First-principles data

Ga2Al2Eu (space group I4/mmm, tetragonal) by GGA-PBE (remark: doubtful: the cell and its end members may not have kept one structure) -> mixing enthalpy with respect to I4/mmm EuGa4 and I4/mmm EuAl4 -58.73 meV per atom